compound & symmetry & case & theory & remark & result \\
\hline
Ag4S3 & I41/amd & - & r2SCAN+D3(BJ) & - & density of states within about 0.4 eV of the Fermi level 0.376 states/eV per atom \\
Ti6Al3C2N & Cm & -2.4% biaxial strain in the (010) plane & DFT (r2SCAN) & - & density of states within about 0.4 eV of the Fermi level 0.411 states/eV per atom; energy relative to the unstrained cell 17.52 meV/atom; mean in-plane stress, positive in tension -9.031 GPa \\
WTa3 & Immm & - & rev-vdW-DF2 & - & density of states within about 0.4 eV of the Fermi level 1.077 states/eV per atom \\
Au2Ge2BiSb & Pm & - & DFT-PBEsol & - & density of states within about 0.4 eV of the Fermi level 0.453 states/eV per atom; highest zone-centre vibration of the computed cell 159.1 cm⁻¹; energy of mixing from AuGeBi and AuGeSb in the P3m1 structure 4.693 meV/atom \\
CaLaZnIn & Imm2 & - & PBEsol+D3(BJ)+U & - & density of states within about 0.4 eV of the Fermi level 0.603 states/eV per atom \\
La$_2$PdIrIn$_4$ & Amm2 & - & DFT-PBEsol & - & density of states within about 0.4 eV of the Fermi level 0.583 states/eV per atom; shear modulus (Hill average) 29.33 GPa; Young's modulus (Hill average) 79.19 GPa; highest zone-centre vibration of the computed cell 156.1 cm⁻¹; energy of mixing from LaIrIn2 and LaPdIn2 in the Cmcm structure 5.723 meV/atom; Poisson's ratio (Hill average) 0.350 \\
TiCo2Al2 & I4/mmm & - & DFT-PBEsol & - & density of states within about 0.4 eV of the Fermi level 0.933 states/eV per atom; spin polarisation near the Fermi level -28.15 %; largest spin moment on one atom 1.310 μB \\
Sr2Au2Sn & C2/m & - & DFT (LDA) & - & density of states within about 0.4 eV of the Fermi level 0.360 states/eV per atom \\
MgAgAl & Imma & - & hybrid DFT (HSE06) & - & density of states within about 0.4 eV of the Fermi level 0.226 states/eV per atom; highest zone-centre vibration of the computed cell 397.4 cm⁻¹ \\
Sc$_3$CoAl$_3$SiGe & P$\bar{6}$ & - & SCAN & - & density of states within about 0.4 eV of the Fermi level 0.325 states/eV per atom \\
MnCo & Pmma & - & DFT (r2SCAN) & - & density of states within about 0.4 eV of the Fermi level 0.766 states/eV per atom; spin polarisation near the Fermi level -30.85 %; largest spin moment on one atom 3.715 μB \\
RuIrNi$_2$Si$_8$ & P4/mmm & - & DFT (r2SCAN) & - & density of states within about 0.4 eV of the Fermi level 0.268 states/eV per atom \\
NbVF6 & I4/mmm & -0.5% uniaxial strain along [110] & DFT (LDA) & - & density of states within about 0.4 eV of the Fermi level 0.561 states/eV per atom; largest spin moment on one atom 2.196 μB \\
NbSeS4 & C2/c & - & r2SCAN+D3(BJ) & - & density of states within about 0.4 eV of the Fermi level 0.312 states/eV per atom; highest zone-centre vibration of the computed cell 421.9 cm⁻¹ \\
Ti$_2$CoAl$_2$ & P$\bar{1}$ & - & DFT (r2SCAN) & - & density of states within about 0.4 eV of the Fermi level 0.844 states/eV per atom \\
Ba$_3$FeBi$_2$O$_9$ & P$\bar{3}$m1 & shear strain of +6.75% between the [11$\bar{2}$0] and [1$\bar{1}$00] directions & MGGAC & - & density of states within about 0.4 eV of the Fermi level 0.072 states/eV per atom; spin polarisation near the Fermi level -38.93 %; largest spin moment on one atom 4.044 μB \\
Al$_3$InN$_2$PAs & Cm & - & DFT-PBEsol & - & density of states within about 0.4 eV of the Fermi level 0.191 states/eV per atom; highest zone-centre vibration of the computed cell 646.4 cm⁻¹; energy of mixing from In4N2PAs and Al4N2PAs in the Cm structure 68.31 meV/atom \\
Ca$_2$Pt$_5$AuAl$_4$ & Cmmm & - & DFT (r2SCAN) & doubtful & density of states within about 0.4 eV of the Fermi level 0.280 states/eV per atom \\
AuNi$_2$Si & I4/mcm & - & r2SCAN-L & - & density of states within about 0.4 eV of the Fermi level 0.523 states/eV per atom \\
Zr$_2$Si (dizirconium silicide) & I4/mcm & - & DFT (r2SCAN) & - & density of states within about 0.4 eV of the Fermi level 0.499 states/eV per atom; highest zone-centre vibration of the computed cell 337.0 cm⁻¹ \\
MgMo2O4 & Fd-3m & at 12 GPa & DFT (LDA) & - & density of states within about 0.4 eV of the Fermi level 0.430 states/eV per atom \\
Zr$_2$CrN & P$\bar{3}$m1 & - & DFT-PBEsol & - & density of states within about 0.4 eV of the Fermi level 0.664 states/eV per atom; shear modulus (Hill average) 80.01 GPa; Young's modulus (Hill average) 198.9 GPa; elastic constant C11 272.9 GPa; elastic constant C12 86.75 GPa; elastic constant C13 55.71 GPa \\
TiRuRhAl & Imm2 & - & BEEF-vdW & - & density of states within about 0.4 eV of the Fermi level 0.174 states/eV per atom \\
Si$_4$As$_7$N & R3 & - & rev-vdW-DF2 & - & density of states within about 0.4 eV of the Fermi level 0.207 states/eV per atom \\